Simulation summary

- VNbS4, sheet: PBEsol density of states N(E) averaged over approximately E_F ± 0.2 eV 0.860 states/eV per atom
- Ru5Cu2Al3 (P2/m): PBEsol density of states N(E) averaged over approximately E_F ± 0.2 eV 1.045 states/eV per atom
- orthorhombic Ta4CN3 (Cmmm, no. 65): BLYP density of states N(E) averaged over approximately E_F ± 0.2 eV 0.342 states/eV per atom
- trigonal HfMoP2 (P-3m1, no. 164): optB88-vdW density of states N(E) averaged over approximately E_F ± 0.2 eV 0.441 states/eV per atom